According to r2SCAN meta-GGA, barium substituting for europium (Ba_Eu) in InPt4Eu [F-43m] (1 of 4 replaced) has an energy of substitution of 1.17 eV.
According to r2SCAN-L, gold substituting for tungsten (Au_W) in AlWO4 [Cmmm] (1 of 4 replaced) (remark: doubtful: it includes the strain energy of another functional's geometry) has an energy of substitution of 6.26 eV.
At the HSE06 hybrid DFT level, zirconium substituting for titanium (Zr_Ti) (site 1 of 2) in AlTi2C [R3m] (1 of 14 replaced) shows an energy of substitution of 0.47 eV.
At the DFT (PBEsol) level, yttrium substituting for zirconium (Y_Zr) (site 4 of 4) in Zr4Sr4O11 [P1] (1 of 8 replaced) (remark: doubtful: the cell isn't fully relaxed) shows an energy of substitution of -0.32 eV.
At the HSE06 hybrid DFT level, sulfur substituting for fluorine (S_F) in AlMnTlF6 [P312] (1 of 18 replaced) shows an energy of substitution of 4.78 eV.
At the r2SCAN meta-GGA level, aluminum substituting for germanium (Al_Ge) (site 3 of 3) in Pt3NbCa2Ge4 [C222] (1 of 12 replaced) shows an energy of substitution of 0.63 eV.
At the r2SCAN meta-GGA level, lead substituting for barium (Pb_Ba) in UBaO4 [Pbcm] (1 of 4 replaced) shows an energy of substitution of 4.63 eV.
According to SCAN, Nb substituting for Ti in TiV2 [Fd-3m] (1 in 8) (remark: doubtful: it includes the strain energy of another functional's geometry) has an energy of substitution of -0.67 eV.
According to DFT-LDA, barium substituting for strontium (Ba_Sr) in WCa2SrN4 [Pmn2_1] (1 of 4 replaced) (remark: doubtful: it includes the strain energy of another functional's geometry) has an energy of substitution of 0.32 eV.
At the HSE06+D3(BJ) level, phosphorus substituting for sulfur (P_S) in GaInSSe [C2/m] (1 of 6 replaced) (remark: doubtful: it relaxed to a cell whose proportions differ from the given one's by over 8%) shows an energy of substitution of 2.33 eV.
At the vdW-DF3-opt1 level, indium substituting for copper (In_Cu) in CuCa2O3 [Immm] (1 of 5 replaced) (remark: doubtful: it includes the strain energy of another functional's geometry) shows an energy of substitution of 0.60 eV.
According to HSE06 hybrid DFT, titanium substituting for bismuth (Ti_Bi) (site 2 of 2) in Bi2Ca2O7 [Imma] (1 of 8 replaced) has an energy of substitution of -5.51 eV.